DFT results

| Crystal | Symmetry | Case | Theory | Mean electron effective mass [m_e] |
|---|---|---|---|---|
| MgLiBO3 | C2/c, no. 15 | - | DFT (LDA) | 0.54 |
| Zr2Hf3O10 | I4/mmm, no. 139 | - | rSCAN | 1.05 |
| HfSiO4 | P2_1, no. 4 | -1% biaxial strain in the (001) plane | DFT-PBEsol | 0.65 |
| AlGa3O6 | Cm, no. 8 | +1.5% shear strain between [100] and [010] | rSCAN | 0.28 |